Simulation summary

With DFT-r2SCAN, we obtain for TaNbO5 (Pm) (+1.6% biaxial strain in the (001) plane) an energy relative to the unstrained cell of 10.58 meV/atom and a mean in-plane stress, positive in tension of 7.584 GPa.
With Stillinger-Weber (force field), we obtain for zinc-blende GaN (+3% biaxial strain in the (001) plane) an energy relative to the unstrained cell of 20.21 meV/atom and a mean in-plane stress, positive in tension of 9.151 GPa.
Calculations on a 2D sheet of Hf$_{2}$TiS$_{6}$ (+1% biaxial strain in its plane) with DFT-PBEsol yield an energy relative to the unstrained cell of 1.826 meV/atom and a mean in-plane stress, positive in tension of 0.952 N/m.
Calculations on monoclinic BaPbN$_{2}$C$_{2}$S$_{2}$Cl$_{2}$ (Pm, #6) (-2.4% uniaxial strain along [010]) with WC yield an energy relative to the unstrained cell of 1.107 meV/atom and a uniaxial stress, positive in tension of -0.677 GPa.
With MACE-MPA-0 (machine-learned potential), we obtain for a sheet of AgInI2 (-1.6% uniaxial strain along a shortest lattice vector) an energy relative to the unstrained cell of 0.485 meV/atom and a uniaxial stress, positive in tension of -0.191 N/m.
Calculations on zincite (ZnO) (-0.75% biaxial strain in the (0001) plane) with SevenNet-0 (machine-learned potential) yield an energy relative to the unstrained cell of 0.919 meV/atom and a mean in-plane stress, positive in tension of -1.585 GPa.
Calculations on trigonal V$_{3}$W$_{4}$N$_{7}$ (P3m1, #156) (-0.8% uniaxial strain along [0001]) with PET-OMat-S (machine-learned potential) yield an energy relative to the unstrained cell of 1.068 meV/atom and a uniaxial stress, positive in tension of -4.614 GPa.
Calculations on ilmenite-type MnSnO$_{3}$ (R$\bar{3}$, #148) (-1.5% biaxial strain in the (0001) plane) with SevenNet-l3i5 (machine-learned potential) yield an energy relative to the unstrained cell of 5.012 meV/atom and a mean in-plane stress, positive in tension of -4.290 GPa.
Calculations on orthorhombic Ga (Cmce, #64) (+1% biaxial strain in the (100) plane, other dimensions held) with DFT-PBE (remark: doubtful: the k-mesh, or the interpolation on it, may be too coarse) yield an energy relative to the unstrained cell of 1.572 meV/atom and a mean in-plane stress, positive in tension of 1.155 GPa.
With DFT-PBE, we obtain for rhombohedral Al$_{2}$CTe (R3m, #160) (-3% uniaxial strain along [1-100], other dimensions held) an energy relative to the unstrained cell of 9.358 meV/atom and a uniaxial stress, positive in tension of -4.787 GPa.
With SevenNet-l3i5 (machine-learned potential), we obtain for rhombohedral ScGaO$_{3}$ (R32, #155) (-2.4% biaxial strain in the (0001) plane) an energy relative to the unstrained cell of 14.52 meV/atom and a mean in-plane stress, positive in tension of -8.964 GPa.
Calculations on orthorhombic Fe$_{5}$Ni$_{3}$ (Cmmm, #65) (+2.4% biaxial strain in the (100) plane) with SevenNet-l3i5 (machine-learned potential) yield an energy relative to the unstrained cell of 14.67 meV/atom and a mean in-plane stress, positive in tension of 8.615 GPa.
With DFT (LDA), we obtain for trigonal PbSiGe$_{2}$ (P3m1, #156) (-0.75% biaxial strain in the (0001) plane) (remark: doubtful: it includes the strain energy of another functional's geometry) an energy relative to the unstrained cell of -4.855 meV/atom.
Calculations on orthorhombic AlH$_{3}$ (Pnnm, #58) (-1% uniaxial strain along [100]) with vdW-DF yield an energy relative to the unstrained cell of 0.228 meV/atom and a uniaxial stress, positive in tension of -0.722 GPa.
Calculations on Ga4AlAs4Sb (Imm2) (-2.4% uniaxial strain along [001]) with PBE+D4 yield an energy relative to the unstrained cell of 2.873 meV/atom and a uniaxial stress, positive in tension of -1.571 GPa.
With PET-OMat-S (machine-learned potential), we obtain for a 2D sheet of BiSbIBr$_{5}$ (+2.25% biaxial strain in its plane) an energy relative to the unstrained cell of 2.967 meV/atom and a mean in-plane stress, positive in tension of 0.348 N/m.
With SCAN, we obtain for wurtzite MgO (P63mc) (-1.5% biaxial strain in the (11-20) plane) an energy relative to the unstrained cell of 2.704 meV/atom and a mean in-plane stress, positive in tension of -2.141 GPa.
Calculations on Cs2NaAlCl6 (Fm-3m) (-1% biaxial strain in the (001) plane) with DFT-PBEsol yield an energy relative to the unstrained cell of 0.863 meV/atom and a mean in-plane stress, positive in tension of -0.522 GPa.
With CHGNet 0.3.0 (machine-learned potential), we obtain for rhombohedral GeSi$_{4}$ (R3m, #160) (-2.25% uniaxial strain along [11-20], other dimensions held) an energy relative to the unstrained cell of 3.695 meV/atom and a uniaxial stress, positive in tension of -2.620 GPa.
Calculations on tetragonal PdPtNi$_{6}$ (P4/mmm, #123) (+2.25% shear strain between [001] and [110]) with EAM (force field) yield an energy relative to the unstrained cell of 1.834 meV/atom and a shear stress of 2.227 GPa.
With DFT-PBE, we obtain for TaNbP2 (Imm2) (+0.5% uniaxial strain along [100]) an energy relative to the unstrained cell of 0.267 meV/atom and a uniaxial stress, positive in tension of 1.065 GPa.
Calculations on monoclinic ZrO$_{2}$ (P2$_{1}$/c, #14) (-0.8% biaxial strain in the (010) plane) with rigid-ion Morse (force field) yield an energy relative to the unstrained cell of 1.165 meV/atom and a mean in-plane stress, positive in tension of -2.082 GPa.
With PET-OMAD-S (machine-learned potential), we obtain for trigonal TiMoCN (P3m1, #156) (-2.4% biaxial strain in the (10-10) plane) an energy relative to the unstrained cell of 23.63 meV/atom and a mean in-plane stress, positive in tension of -16.32 GPa.
With SevenNet-0 (machine-learned potential), we obtain for orthorhombic CrW$_{3}$C$_{2}$N$_{2}$ (Fmm2, #42) (-2.4% biaxial strain in the (001) plane) an energy relative to the unstrained cell of 19.77 meV/atom and a mean in-plane stress, positive in tension of -13.45 GPa.
Calculations on hexagonal WMoS$_{2}$Te$_{2}$ (P$\bar{6}$m2, #187) (-1.6% biaxial strain in the (0001) plane) with rVV10 yield an energy relative to the unstrained cell of 6.655 meV/atom and a mean in-plane stress, positive in tension of -3.192 GPa.
With SevenNet-0 (machine-learned potential), we obtain for tetragonal MnFePtNi$_{9}$ (P4mm, #99) (+2% biaxial strain in the (110) plane, other dimensions held) an energy relative to the unstrained cell of 12.06 meV/atom and a mean in-plane stress, positive in tension of 8.058 GPa.
Calculations on orthorhombic ZnSb (Pbca) (+2% uniaxial strain along [100], other dimensions held) with DFT-r2SCAN yield an energy relative to the unstrained cell of 2.827 meV/atom and a uniaxial stress, positive in tension of 1.800 GPa.
Calculations on orthorhombic GeSi$_{3}$O$_{8}$ (Immm, #71) (-1.5% biaxial strain in the (010) plane) with rigid-ion Morse (force field) yield an energy relative to the unstrained cell of 7.626 meV/atom and a mean in-plane stress, positive in tension of -9.676 GPa.
Calculations on Ti2VTa2C5 (R-3m) (-0.75% biaxial strain in the (0001) plane) with DFT-r2SCAN yield an energy relative to the unstrained cell of 2.333 meV/atom and a mean in-plane stress, positive in tension of -4.933 GPa.
With MACE-MPA-0 (machine-learned potential), we obtain for cubic Fe$_{3}$NiN (Pm$\bar{3}$m, #221) (+0.75% uniaxial strain along [110]) an energy relative to the unstrained cell of 0.442 meV/atom and a uniaxial stress, positive in tension of 1.746 GPa.
With SevenNet-l3i5 (machine-learned potential), we obtain for a 2D sheet of AlTaSe$_{2}$Te$_{2}$ (-1.5% uniaxial strain along a shortest lattice vector) (remark: doubtful: it relaxed to a cell whose proportions differ from the given one's by over 8%) an energy relative to the unstrained cell of 0.980 meV/atom and a uniaxial stress, positive in tension of -0.526 N/m.
Calculations on alpha-GaAsO4 (P3121) (+3% biaxial strain in the (11-20) plane, other dimensions held) with DFT-PBE yield an energy relative to the unstrained cell of 6.086 meV/atom and a mean in-plane stress, positive in tension of 2.446 GPa.